DFT results

| Compound | Symmetry | System | Theory | Transverse strain along [01-1] at 1% tensile strain [%] | Transverse strain along [01-1] at 2.5% tensile strain [%] | Transverse strain along [01-1] at 5% tensile strain [%] | Transverse strain along [01-1] at 7.5% tensile strain [%] | Transverse strain along [01-1] at 10% tensile strain [%] | Transverse strain along [01-1] at 12.5% tensile strain [%] |
|---|---|---|---|---|---|---|---|---|---|
| tungsten (W) | Im-3m, cubic | [211] tensile deformation with full transverse and shear relaxation | r²SCAN | -0.3 | -0.7 | -1.5 | -2.4 | -3.4 | -4.3 |